First-principles data

HfSeH2 [Pmn2_1, orthorhombic] (-2% uniaxial strain along [100]) was studied in HSE06, where its mean atomic volume equals 11.6 Å³ per atom.
Rh3Pt [Pm-3m, cubic] was studied in TM, where its mean atomic volume equals 14.0 Å³ per atom.
Within M06-2X, MgCdZn2O4 [I-4m2, tetragonal] (+2% biaxial strain in the (001) plane) is found to have a theoretical E_gap of 5.75 eV.
Within PBEsol, InGaAlBP4 [I-4, tetragonal] (remark: without LO-TO splitting) is found to have an ω_max(Γ) of 623 1/cm.
Within PET-OMAD-S (machine-learned potential), AgGaSnS4 [I-4, tetragonal] (remark: without LO-TO splitting) is found to have an ω_max(Γ) of 344 1/cm.
Within r²SCAN+D3(BJ), Bi2S2Se [R-3m, rhombohedral] (+1.6% uniaxial strain along [1-100], other dimensions held) is found to have a mean nearest-neighbor separation of 2.802 Å, a distance from sulfur to the closest atom in its first coordination shell of 2.734 Å and a d_max from S to its first coordination shell of 2.751 Å.
Within PET-OMAD-S (machine-learned potential), Si3CGe2 [I-4m2, tetragonal] (-3.6% uniaxial strain along [110], other dimensions held) is found to have a strain energy of 11.18 meV atom⁻¹ and a stress along the uniaxial loading direction (positive for tension) of -5.923 GPa.
Ni5Ge [Cmmm, orthorhombic] was studied in r²SCAN, where its calculated density equals 9.314 g/cm³, its mean nearest-neighbor separation equals 2.467 Å, its a equals 3.557 Å, its b equals 10.43 Å, its cell parameter along the c axis equals 3.517 Å and its mean Ge-site bond distance (CN = 12) equals 2.491 Å.
Mn7Al2 [P-3m1, trigonal] was studied in LDA (remark: doubtful: it includes the strain energy of another functional's geometry), where its ΔEf equals -0.13 eV/atom.
WPt [Pmma, orthorhombic] was studied in LDA, where its mean atomic volume equals 14.7 Å³ per atom.
Within r²SCAN+D3(BJ)-ATM, Ag2TeI4 [I4/m] (+0.8% biaxial strain in the (100) plane) is found to have a mean atomic volume of 36.1 Å³ per atom.
MgSc2SnN4 [I-42m] was studied in evGW0@r²SCAN, where its theoretical E_gap equals 3.30 eV.
TiGeO4 [I-4m2, tetragonal] (-2.4% biaxial strain in the (001) plane) was studied in PBEsol, where its softest optical mode frequency at q = 0 (negative if unstable) equals 190.4 1/cm, its average lattice thermal conductivity at room temperature equals 16.66 W/m-K and its lattice thermal conductivity κL along c at room temperature equals 10.49 W/m-K.
GaAl2BAs4 [P3m1, trigonal] (on the lattice of GaAl2BP4) was studied in PET-OMAD-S (machine-learned potential), where its softest optical mode frequency at q = 0 (negative if unstable) equals 20.69 1/cm.
Within PBEsol, manganese aluminum [P4/mmm, tetragonal] (at 15 GPa) (remark: doubtful: the cells may differ in a second way, such as a distortion that only some of them made, so their differences needn't come from the stated change) is found to have an a of 2.840 Å and a cell parameter along the c axis of 2.840 Å. Experimentally, MnAl (τ, tetragonally distorted CsCl type, P4/mmm) at ambient pressure has a = 2.77, c = 3.54 Å.
Within rVV10, Pd2PtSe6 [R-3] is found to have an average DOS within approximately ±0.4 eV of the Fermi level of 0.407 states/eV per atom, a Hill shear modulus of 25.71 GPa, a Hill Young's modulus EH of 67.56 GPa, a highest Γ-point phonon frequency of the simulation cell of 210.9 1/cm, a mixing enthalpy with respect to P-3m1 PdSe2 and P-3m1 PtSe2 of 2.909 meV atom⁻¹ and a νH of 0.314.